SrV₂O₆ in No. 12, at the lattice parameters of BaV₂O₆ | DFT (r2SCAN) (remark: without LO-TO splitting) | maximum zone-center phonon frequency (no LO-TO splitting): 995 cm^-1
K₂PBr₅ in No. 107, at the lattice parameters of K₂PCl₅ | DFT (r2SCAN) (remark: without LO-TO splitting) | maximum zone-center phonon frequency (no LO-TO splitting): 414 cm^-1
Mg₂AgGaTe₄ in No. 121 | AM05 (remark: without LO-TO splitting) | maximum zone-center phonon frequency (no LO-TO splitting): 269 cm^-1
Cs₃H₂F in No. 71 | DFT-PBEsol (remark: without LO-TO splitting) | maximum zone-center phonon frequency (no LO-TO splitting): 614 cm^-1
NbSe₂ in No. 194 | optB88-vdW (remark: without LO-TO splitting) | maximum zone-center phonon frequency (no LO-TO splitting): 294 cm^-1
ZnIn₂SnO₆ in No. 146, +2.4% [0001] uniaxial strain | DFT (r2SCAN) (remark: without LO-TO splitting) | maximum zone-center phonon frequency (no LO-TO splitting): 628 cm^-1
Bi₂Ti₄O₁₁ in No. 12, (001) in-plane biaxial strain of +2% | DFT-PBEsol (remark: without LO-TO splitting) | maximum zone-center phonon frequency (no LO-TO splitting): 872 cm^-1
BaPdGe3 in I4mm, -1% uniaxial strain along [110] | SevenNet-l3i5 (machine-learned potential) (remark: without LO-TO splitting) | maximum zone-center phonon frequency (no LO-TO splitting): 180 cm^-1
Au₂In₂Sb in No. 164, -3% [112̄0] uniaxial strain | DFT (r2SCAN) (remark: without LO-TO splitting) | maximum zone-center phonon frequency (no LO-TO splitting): 142 cm^-1
vulcanite CuTe in Pmmn, +4.5% biaxial strain in the (001) plane | optPBE-vdW (remark: without LO-TO splitting) | maximum zone-center phonon frequency (no LO-TO splitting): 163 cm^-1
pyrochlore Lu₂V₂O₇, at 3 GPa | DFT-PBEsol (remark: without LO-TO splitting) | maximum zone-center phonon frequency (no LO-TO splitting): 667 cm^-1
Mg2HgZn3Te6 in P3m1, on the lattice of Cd2HgZn3Te6 | DFT (r2SCAN) (remark: without LO-TO splitting) | maximum zone-center phonon frequency (no LO-TO splitting): 280 cm^-1
GeSb2SeTe3 in R3m | rVV10 (remark: without LO-TO splitting) | maximum zone-center phonon frequency (no LO-TO splitting): 173 cm^-1
Be₂Zn₃S₃Se₂ in No. 160 | DFT-PBEsol (remark: without LO-TO splitting) | maximum zone-center phonon frequency (no LO-TO splitting): 599 cm^-1
In₃AlP₃Sb in No. 8 | SevenNet-l3i5 (machine-learned potential) (remark: without LO-TO splitting) | maximum zone-center phonon frequency (no LO-TO splitting): 387 cm^-1
SrAg₂PbGe in No. 44, at the lattice parameters of SrAg₂GaGe | PET-OMat-S (machine-learned potential) (remark: without LO-TO splitting) | maximum zone-center phonon frequency (no LO-TO splitting): 241 cm^-1